Compound, Case, Functional, Remark, Ge-H distance at the transition state (a bond that the reaction forms) [Å], TS bond distance of the Ge–Ge bond cleaved in the reaction [Å], Lower limit for the imaginary reaction-coordinate frequency of the activated complex [1/cm]
Ge(111) surface with each topmost Ge atom bonded to one Br atom, "etch step (*Ge)3GeBr + H(g) → (*Ge)2GeHBr + *Ge• (H• breaking the Ge-Ge back bond), 1.25 nm² cell", r2SCAN+rVV10, the saddle may be that of another motion, 3.50, 2.43, 384